First-principles data

crystal & symmetry & theory & average volume per atom [Å³/atom] \\
\hline
ordered GeS$_{0.5}$Se$_{1.5}$ & C2, monoclinic & PBE & 28.6 \\